Simulation summary

compound & system & theory & shortest bond from adsorbate O to surface Ru [Å] & O-O bond length within the adsorbate [Å] \\
\hline
O2 adsorbed on Ru(0001) precovered with 3.1 Me-amd per nm² & 1.59 nm² cell, Me-amd: N,N'-dimethylacetamidinate & rev-vdW-DF2 & 2.00 & 1.49 \\